* Zr3Hf3SiC2N3(010) slab (Cm, monoclinic), 15.0 Å thick layer: DFT-r2SCAN density of electronic states g(E) within roughly 0.2 eV on either side of the Fermi level 0.291 states/eV per atom
* Sn4Ni3 (C2/m, monoclinic): DFT-PBEsol ΔEf -0.3 eV per atom [expt.: formation enthalpy -168 kJ/mol (298 K)]
* Nb2W2S5Se3 (P3m1), neutral S vacancy (site 5 of 5), 36-atom cell: PBE+D3(BJ) mean outward displacement of first-shell atoms from the defect site -0.027 Å, displacement d_max of the most displaced host atom 0.055 Å
* Ti6BSi2 (P-62m, hexagonal): DFT-PBE density of electronic states g(E) within roughly 0.4 eV on either side of the Fermi level 0.696 states/eV per atom